Calculated properties

| formula | symmetry | theory | result |
|---|---|---|---|
| monoclinic CuBO2 | Cc, No. 9 | HSE06 | formation energy from the elements -1.70 eV atom⁻¹ |
| rhombohedral Tl2ICl | R-3m, No. 166 | r²SCAN | high-frequency dielectric constant ε∞ (r2SCAN) 5.04 |
| KTeSe | C2/c | r2SCAN+rVV10 | density 3.74 g/cm^3; cohesive energy 2.71 eV atom⁻¹ |
| hexagonal Zr6CoAs2 | P-62m, No. 189 | phonons alone in r2SCAN, at 300 K | electronic mean free path ℓ at T = 300 K calculated with r²SCAN 2.9 nm |